When the recoil ejection of SiH3 from the surface of Si(110) with H beyond one per top Si atom, the excess being 6.4 per nm² (kick along the outward normal to the group SiH3 as a whole, which has 1 Si-Si bond to the surface and whose Si lies 1.36 Å below the highest atom, 1.25 nm² cell at 0 K) is calculated with DFT-r2SCAN, the length of its Si-Si bond to the surface (before the kick) is 2.34 Å, the mean silicon-hydrogen bond length within the group before the kick is 1.49 Å and the total Bader charge of the group before recoil is 0.04 e.